DFT results

Crystal	System	Theory	Remark	Projectile depth d below the host's uppermost atom (d < 0 above it) [Å]
Si(100)-(2×1), with one Cl on each dimer atom	one impact of a neutral 75 eV Ar atom, incident along the normal, aimed at a point 0.1 Å from the middle of the widest gap between the top atoms, on a line that passes 1.90 Å from Si 1.2 Å below the top and 0.15 Å from Si 2.5 Å below the top, slab at 0 K, at the moment of the greatest force on the projectile	r2SCAN molecular dynamics	the slab is thin for this impact; one trajectory, not a mean	1.44